DFT results

compound & system & method & remark & reaction enthalpy at 298 K [eV] \\
\hline
the reaction RuOF4(g) + 3 CH3OH(g) → Ru(s) + 2 CF2O(g) + CO2(g) + 6 H2(g) & - & CCSD(T) with measured sublimation enthalpies & - & -2.86 \\
reaction Co(Me-amd)2(g) + Si2H6(g) → CoSi2(s) + 2 CH3NC(CH3)NCH2(g) + 4 H2(g) & Me-amd: N,N'-dimethylacetamidinate & ωB97M(2) with measured sublimation enthalpies and rev-vdW-DF2's formation energy of the solid & the same calculation in ωB97M-V missed its lab check & -0.26 \\
reaction Sc(acac)3(g) + 6 Al(C2H5)3(g) → Al3Sc(s) + 3 Al(C2H5)2(acac)(g) + 12 C2H4(g) + 6 H2(g) & acac: acetylacetonate & ωB97M(2) with measured sublimation enthalpies and rev-vdW-DF2's formation energy of the solid & the same calculation in ωB97M-V missed its lab check & 7.94 \\
reaction Ru(C6H6)(chd)(g) + 2 SiHCl3(g) → RuSi(s) + 2 C6H6(g) + SiCl4(g) + H2(g) + 2 HCl(g) & chd: 1,3-cyclohexadiene & CCSD(T) with measured sublimation enthalpies and rev-vdW-DF2's formation energy of the solid & - & -0.66 \\
the reaction Mo((CH3)3CN)2(N(CH3)2)2(g) + 4 N2H4(g) → Mo(s) + 12 HCN(g) + 17 H2(g) & - & ωB97M(2) with measured sublimation enthalpies & the same calculation in ωB97M-V missed its lab check & 14.23 \\
reaction RhCp(CO)2(g) + 2 Al(CH3)3(g) → RhAl(s) + AlCp(g) + 2/3 CH2CHCCH(g) + 2 CO(g) + H2(g) + 10/3 CH4(g) & - & ωB97M(2) with measured sublimation enthalpies and rev-vdW-DF2's formation energy of the solid & the same calculation in ωB97M-V missed its lab check & 0.25 \\
reaction TiF4(g) + 4/3 Si3H8(g) → TiSi2(s) + 2 SiF2(g) + 16/3 H2(g) & - & CCSD(T) with measured sublimation enthalpies and rev-vdW-DF2's formation energy of the solid & - & 0.29 \\
reaction IrCp(CO)2(g) + 11/8 O2(g) → Ir(s) + 3/4 CpH(g) + 5/4 CO2(g) + 2 CO(g) + 1/4 H2O(g) & - & ωB97M(2) with measured sublimation enthalpies & the same calculation in ωB97M-V missed its lab check & -4.41 \\
reaction Ti(N(CH3)2)4(g) + 1/2 [Al(N(CH3)2)3]2(g) + 1/2 H2(g) → TiAl(s) + 4 HN(CH3)2(g) + 3 CH3NCH2(g) & - & ωB97M-V with measured sublimation enthalpies and rev-vdW-DF2's formation energy of the solid & this method missed its lab check & 5.51 \\
reaction MoCl4(g) + 4/3 Si3H8(g) → MoSi2(s) + 2 SiCl2(g) + 16/3 H2(g) & - & ωB97M-V with measured sublimation enthalpies and rev-vdW-DF2's formation energy of the solid & this method missed its lab check & -3.01 \\
reaction 3 Rh(acac)(CO)2(g) + 2 Si2H6(g) → Rh3Si4(s) + 3 CH3CCH(g) + 3 CH2CO(g) + 6 CO(g) + 9/2 H2(g) + 3 H2O(g) & acac: acetylacetonate & CCSD(T) with measured sublimation enthalpies and rev-vdW-DF2's formation energy of the solid & - & 3.52 \\
reaction Rh(C2H4)2Cp(g) + 9 HCOOH(g) → Rh(s) + 18 CO(g) + 31/2 H2(g) & - & CCSD(T) with measured sublimation enthalpies & - & 11.97 \\
reaction Nb(N(CH3)2)5(g) + Si2Cl6(g) + 1/2 H2(g) → NbSi2(s) + 5 HCN(g) + 5 CH4(g) + 6 HCl(g) & - & ωB97M-V with measured sublimation enthalpies and rev-vdW-DF2's formation energy of the solid & this method missed its lab check & 7.01 \\
reaction 3 IrCp(CO)2(g) + 10 SiH3Cl(g) → Ir3Si5(s) + 3 CpH(g) + 5 SiCl2(g) + 6 CO(g) + 27/2 H2(g) & - & CCSD(T) with measured sublimation enthalpies and rev-vdW-DF2's formation energy of the solid & - & 3.98 \\
reaction of gaseous TiI4 with 4/3 SiH3N(CH3)2(g) to give solid TiSi, 1/3 SiI4(g), 4/3 HN(CH3)2(g) and 8/3 HI(g) & - & ωB97M(2) with measured sublimation enthalpies and rev-vdW-DF2's formation energy of the solid & the same calculation in ωB97M-V missed its lab check & 2.01 \\
reaction 2 Ni(acac)2(g) + 7 Al(CH3)3(g) + 4 H2(g) → Ni2Al3(s) + 4 AlH2(acac)(g) + 21 CH3(g) & acac: acetylacetonate & ωB97M-V with measured sublimation enthalpies and rev-vdW-DF2's formation energy of the solid & this method missed its lab check & 27.49 \\
reaction Co(iPr-amd)2(g) + AlH(CH3)2(g) → CoAl(s) + 2 CH3CN(g) + 5 C2H4(g) + 2 HCN(g) + 5/2 H2(g) + 2 CH4(g) & iPr-amd: N,N'-diisopropylacetamidinate & ωB97M(2) with measured sublimation enthalpies and rev-vdW-DF2's formation energy of the solid & the same calculation in ωB97M-V missed its lab check & 5.98 \\
reaction Pt(MeCp)(CH3)3(g) + SiH2Cl2(g) → PtSi(s) + cyclo[C(CH2)CHCHCHCH](g) + 3/2 C2H4(g) + 2 H2(g) + 2 HCl(g) & - & CCSD(T) with measured sublimation enthalpies and rev-vdW-DF2's formation energy of the solid & - & 1.08 \\
the reaction Ni(PF3)4(g) + 2 SiHCl3(g) + 2 H2(g) → NiSi2(s) + 4 PF3(g) + 6 HCl(g) & - & ωB97M(2) with measured sublimation enthalpies and rev-vdW-DF2's formation energy of the solid & the same calculation in ωB97M-V missed its lab check & 7.09 \\
the reaction NiCp2(g) + SiH3N(CH3)2(g) → NiSi(s) + 2 CpH(g) + CH3NCH2(g) + H2(g) & - & CCSD(T) with measured sublimation enthalpies and rev-vdW-DF2's formation energy of the solid & - & -0.06 \\
reaction NiCl2(g) → Ni(s) + Cl2(g) & - & CCSD(T) with measured sublimation enthalpies & - & 0.62 \\
the reaction Ir(acac)(CO)2(g) + Al(C2H5)3(g) → IrAl(s) + CH3C(O)CHCCH2(g) + 3 C2H4(g) + 2 CO(g) + H2(g) + H2O(g) & acac: acetylacetonate & ωB97M(2) with measured sublimation enthalpies and rev-vdW-DF2's formation energy of the solid & the same calculation in ωB97M-V missed its lab check & 3.68 \\